Within r2SCAN, an O atom (bonded to 1 In and 2 Ga; 2.81 Å from the defect) at an O vacancy holding one H (charge -1; as H on metal; the missing O was bonded to 2 Ga and 1 Zn; nearest metals Ga at 1.8 Å, Ga at 1.9 Å, Zn at 2.4 Å, Zn at 3.1 Å and Zn at 3.3 Å) in a-InGaZnO4 (low density, 5.24 g/cc) (remark: not checked against measurements; a learned potential made the glass; metals trap two of the electrons, and in HSE06 such forms are almost never as stable as charge +1; without the cell's charged background, about 0.2 eV higher per unit of positive charge; with the core hole its sign may differ) is found to have an O 1s binding energy shift in the initial-state approximation, relative to the O mean in the pristine film of 0.52 eV and an initial-state contribution to the O 1s binding energy shift, referenced to the same atom with no defect present of 0.20 eV.